DFT results

| Formula | Method | Remark | ΔH(298 K) of reaction [eV] |
|---|---|---|---|
| reaction Mo(N(CH3)2)4(g) + 12 HCOOH(g) → Mo(s) + 7 CO2(g) + 10 CO(g) + 12 H2(g) + 3 CH4(g) + 4 NH3(g) | ωB97M-V with measured sublimation enthalpies | this method missed its lab check | 2.31 |